First-principles data

Crystal	Symmetry	Case	Method	Result	measured
W₂Ti₂S₃Se₅	No. 6	-	PBE+D3(BJ)	V/N 19.4 Å³ per atom	-
TaCuS₂	No. 186	(0001) plane strained biaxially by -1.5%	DFT-PBE	ε_⊥ (normal to the (0001) plane) 1.092 %	-
Cu₂AsCl	No. 156	(0001) plane strained biaxially by +2%	DFT-PBE	density of states within about 0.2 eV of the Fermi energy 0.420 states/eV per atom; average electron speed at the Fermi level 4.508 10⁵ m/s	-
CaPbTi₂O₆	No. 123	-	PBE0	theoretical E_g^dir 3.480 eV	-
Ga2BC2	I4/mmm	-	PET-OMAD-S (machine-learned potential)	E_f 0.68 eV atom⁻¹	-
Ga₆AsSb₅	No. 156	-	DFT (LDA)	V/N 26.9 Å³ per atom	-
ordered Mg₀.₅Cd₀.₅	No. 221	-	DFT (LDA)	density of states within about 0.2 eV of the Fermi energy 0.344 states/eV per atom; average electron speed at the Fermi level 12.59 10⁵ m/s	-
CuZn₂ScSe₄	No. 121	-	DFT-PBE	V/N 24.3 Å³ per atom	-
TaW₂MoSe₈	No. 25	-	r2SCAN+rVV10	E_f -0.71 eV atom⁻¹	-
CdNiO₂	No. 166	-	DFT-PBEsol	highest spin moment of any atom 1.498 Bohr magnetons	-
platinum diantimonide	No. 205	keeping the PtBi₂ lattice	HSE06+D3(BJ)-ATM	theoretical electronic band gap 0.00 eV	unstrained PtSb2 (pyrite, Pa-3): band gap = 0.1 eV (indirect, optical absorption)
HfZr3Ti2N6	Amm2	+1.5% biaxial strain in the (001) plane	DFT-PBEsol	density of states within about 0.4 eV of the Fermi energy 0.372 states/eV per atom; strain energy 9.454 meV/atom; half-trace of the in-plane stress tensor (compression negative) 8.901 GPa	-